Simulation summary

* Cd single atom + V_S(top) + V_S(bottom), nearest pair, in free-standing 1T-ZrS₂ monolayer, TS for passing through the sheet: r2SCAN+rVV10 deformation energy of the sheet 0.60 eV
* Nb adatom on free-standing 1H-MoSe₂ monolayer with a MoSe_6 vacancy, one Mo removed with all six nearest Se, TS for passing through the sheet: r2SCAN+rVV10 deformation energy of the sheet 1.24 eV